Compound; Symmetry; System; Theory; Remark; Result
CaZn2Al2; I4/mmm; -; WC; -; density of states N(E) averaged over approximately EF ± 0.2 eV 0.359 states/eV per atom
trigonal SnPb₅S₄Se₂; P3̄m1; -; LC-ωPBE; -; calculated minimum direct band gap 4.309 eV
CsCl-type PdMn; -; (001)-plane biaxial strain: +1.2%; HSE06 hybrid DFT; "not the ground state; doubtful"; elastic strain energy -6.426 meV per atom
orthorhombic Hg₂CdTe₂Se; Cmc2₁; -; DFT (PBEsol); -; incompressibility 44 GPa
monoclinic Zn₂AgCuRb₂Se₄; C2/m; -; DFT (PBEsol); -; volume 25.9 A^3/atom
orthorhombic AuTa; Cmcm; cell parameters taken from TaPt; HSE06 hybrid DFT; without LO-TO splitting; highest Γ-point phonon frequency 205 cm-1
tetragonal InCu₂Mg₃; P4/mmm; -; DFT-LDA; -; lowest optical phonon frequency at Γ (imaginary shown as negative) 58.23 cm-1
Li2CdSnTe2Se2; Fmm2; -; DFT-LDA; -; formation energy per atom -0.61 eV per atom